According to r2SCAN, Mg2TiAu2Ga2 (space group R-3m) has a formation energy per atom of -0.44 eV atom⁻¹. At the r2SCAN level, BeTe (space group P4₂/mnm) shows a formation energy per atom of -0.40 eV atom⁻¹. According to SCAN+rVV10, C₇H₆N₂ (space group P2₁) (at 2 GPa) has a calculated band gap of 3.43 eV. According to LDA, Hf₈NiAu₃ (space group P4/mmm) has a N(E) within ~0.4 eV of EF of 0.560 states/eV per atom. According to PBEsol, La₃Ag₂NiGa₂Sn (space group Ima2) has a formation energy per atom of -0.51 eV atom⁻¹. According to EAM (force field), Ta₂W₄Mo (space group R3̄m) (+1.2% uniaxial strain along [0001]) has a mean atomic volume of 16.5 A^3/atom. At the SevenNet-0 (machine-learned potential) level, Pd₂CuSn (space group Fm3̄m) shows a mean atomic volume of 15.8 A^3/atom. At the MACE-MPA-0 (machine-learned potential) level, Ta5CN4 (space group R-3m) shows a mean atomic volume of 11.0 A^3/atom. At the HSE12s+SOC level, Sc₄PSe₃ (space group I4/mmm) (on the lattice of Sc4AsSe3) shows a N(E) within ~0.2 eV of EF of 0.344 states/eV per atom. According to PBEsol, HfPd₈ (space group I4/mmm) has a mean atomic volume of 15.0 A^3/atom. According to PBEsol, Co₄Ni₃Ga (space group I4/mmm) has a formation energy per atom of -0.07 eV atom⁻¹. According to PET-OMat-S+D3(BJ) (machine-learned potential), ordered Ba₂AuSb₀.₅P₀.₅ (space group P2/m) (on the lattice of Ba4Au2AsP) has an arithmetic mean of the Voigt and Reuss shear moduli of 12.39 GPa, a VRH-averaged elastic modulus E of 32.63 GPa, a VRH Poisson's ratio of 0.317, a polycrystalline P-wave velocity of 2.731 km/s, a polycrystalline transverse sound velocity of 1.413 km/s and a Debye temperature from elastic wave velocities of 141.8 K. According to r²SCAN+SOC, BaNbP₂ (space group R3̄m) has a N(E) within ~0.2 eV of EF of 0.612 states/eV per atom and a Fermi-surface average of vF of 3.691 10⁵ m/s. According to vdW-DF, NiAl₃ (space group Pmmm) has a mean atomic volume of 14.7 A^3/atom. At the PBEsol level, Ni₄Au₃ (space group I4/mmm) shows a formation energy per atom of 0.09 eV atom⁻¹. At the r2SCAN level, AgAu₃O₄ (space group P1̄) (P-1 order with 46% unlike pairs) (remark: doubtful) shows a formation energy per atom of -0.17 eV atom⁻¹. At the MVS level, isoferroplatinum (FePt₃) (at 2.5 GPa) (remark: not the ground state) shows a magnetization M of 1.27 μB/atom. In the lab, FePt3 (disordered, Fm-3m) at ambient pressure shows a saturation moment per atom of 1 μB (disordered by plastic deformation, 24.9 at.% Fe). At the r2SCAN level, CoPt2Ni9 (space group P4/mmm) (-1.6% uniaxial strain along [100]) shows a c-axis lattice parameter of 10.70 Å, a density of 11.82 g/cc, a ⟨dNN⟩ of 2.482 Å, a min. Pt–1NN distance of 2.533 Å, a distance from platinum to the furthest atom in its first coordination sphere of 2.588 Å and an average transverse strain of 0.613 %. At the PBEsol level, CoIn₂S₄ (space group I4̄) shows a density of 4.334 g/cc, a ⟨dNN⟩ of 2.307 Å, a unit cell dimension a of 5.381 Å, a c-axis lattice parameter of 11.03 Å and a mean Co-site bond distance (CN = 4) of 2.237 Å. When CoIn2S4 (spinel, Fd-3m) is measured, the density is 4.62 g/cm³ (298 K). According to PBEsol, TaMnRhPt (space group Pmmm) (spins parallel) has a magnetization M of 0.53 μB/atom. According to HSEsol, Co₂MgSi (space group Fm3̄m) has a calculated band gap of 0.00 eV. At the PBEsol level, RbCrTe₂O₈ (space group P3̄) shows a maximum site-projected spin moment of 2.579 μ_B. At the PBEsol level, Pb₂AlBiO₆ (space group Fm3̄m) (remark: doubtful: the gap is so narrow that the bands may be crossed or inverted) shows a calculated Eg^dir of 0.122 eV. At the MS2 level, SbAlO₃ (space group R3m) (remark: doubtful: it includes the strain energy of another functional's geometry) shows a formation energy per atom of -2.26 eV atom⁻¹. At the HSE06 level, RbBrF (space group I4/mmm) (on the lattice of RbClF) shows an electron band mass of 1.09 m_e. According to r2SCAN, PbSn2HgSe4 (space group Imma) (Imma order with 46% unlike pairs) has a formation energy per atom of -0.39 eV atom⁻¹. According to PET-OMat-S (machine-learned potential), MnRh₅Cu₂ (space group I4/mmm) (-0.8% biaxial strain in the (100) plane) has a mean atomic volume of 13.3 A^3/atom. According to r²SCAN+D3(BJ), TaSn₂SSe₅ (space group P3m1) (-1.5% biaxial strain in the (0001) plane) has a unit cell dimension a of 3.635 Å, a c-axis lattice parameter of 18.69 Å, a density of 6.561 g/cc, a ⟨dNN⟩ of 2.627 Å, a min. Sn–1NN distance of 2.569 Å and a distance from tin to the furthest atom in its first coordination sphere of 2.662 Å. According to PBEsol, Li₄Nb₄SO₇ (space group Cm) (+2.25% biaxial strain in the (001) plane) has a calculated band gap of 1.24 eV. At the PBEsol level, PdCoO₂ delafossite shows a N(E) within ~0.2 eV of EF of 0.168 states/eV per atom and a Fermi-surface average of vF of 5.120 10⁵ m/s. At the r2SCAN level, ordered Zr₀.₅Hf₀.₅WC₂ (space group C2/m) shows a mean Hf-site bond distance (CN = 6) of 2.283 Å. According to rev-vdW-DF2, TiReTe4 (space group Pmmn) has a mean atomic volume of 25.4 A^3/atom.